At the r²SCAN level, NbW4RuC6 in P-6m2 shows a density of electronic states g(E) within roughly 0.4 eV on either side of the Fermi level of 0.309 states/eV per atom.
According to PBEsol, Cu10InSn in C2/m (-1.6% biaxial strain in the (010) plane) has a density of electronic states g(E) within roughly 0.4 eV on either side of the Fermi level of 0.280 states/eV per atom, a strain energy per atom of 4.059 meV atom⁻¹ and an average in-plane stress (tensile positive) of -2.830 GPa.
At the HSE06 level, Zr3Ti2Cu in P4/mmm shows a density of electronic states g(E) within roughly 0.4 eV on either side of the Fermi level of 0.830 states/eV per atom and a highest zone-center phonon frequency of the computed cell of 232.7 1/cm.
According to PBEsol, Pd7PtB4 in Cm has a density of electronic states g(E) within roughly 0.4 eV on either side of the Fermi level of 0.269 states/eV per atom, a G_VRH of 48.77 GPa, a VRH-averaged elastic modulus E of 135.6 GPa, a highest zone-center phonon frequency of the computed cell of 680.8 1/cm, a mixing energy relative to Pd2B and Pt2B in the Pnnm structure of -9.933 meV atom⁻¹ and an isotropic Poisson ratio (VRH) of 0.390.
At the HISS+SOC level, ScAl3 in R-3m (fixed YAl3 cell) shows a density of electronic states g(E) within roughly 0.4 eV on either side of the Fermi level of 0.315 states/eV per atom.
According to r2SCAN+D3(BJ), TiTe2Se in P21/m has a density of electronic states g(E) within roughly 0.4 eV on either side of the Fermi level of 0.262 states/eV per atom, a highest zone-center phonon frequency of the computed cell of 283.4 1/cm and a mixing energy relative to TiSe3 and TiTe3 in the P21/m structure of -12.88 meV atom⁻¹.
According to HSE06, LaCeIr2Ga6 in Amm2 has a density of electronic states g(E) within roughly 0.4 eV on either side of the Fermi level of 0.565 states/eV per atom.
At the r2SCAN+SOC level, Ba2PdAuP2 in Amm2 shows a density of electronic states g(E) within roughly 0.4 eV on either side of the Fermi level of 0.275 states/eV per atom.
According to LDA (VWN), MnZnO2 in P-4m2 has a density of electronic states g(E) within roughly 0.4 eV on either side of the Fermi level of 0.202 states/eV per atom, a spin polarization near EF of 90.18 % and a largest atomic spin magnetic moment of 4.171 μ_B.
At the HSE06 level, C15 NbCr2 shows a density of electronic states g(E) within roughly 0.4 eV on either side of the Fermi level of 0.662 states/eV per atom.
At the PBEsol level, BaSr2ZrAl2O9 in P-3m1 ((0001) in-plane biaxial strain of +1%) shows a density of electronic states g(E) within roughly 0.4 eV on either side of the Fermi level of 0.635 states/eV per atom, a strain energy per atom of 2.195 meV atom⁻¹ and an average in-plane stress (tensile positive) of 2.836 GPa.
According to HSE06, Sr4PtPd in P-1 has a density of electronic states g(E) within roughly 0.4 eV on either side of the Fermi level of 0.410 states/eV per atom.